Cr₂HgSe₄ (#227) / r2SCAN / average volume of mercury atoms by Bader partitioning: 26.3 Å^3 / average volume of chromium atoms by Bader partitioning: 11.0 Å^3 / average volume of selenium atoms by Bader partitioning: 27.6 Å^3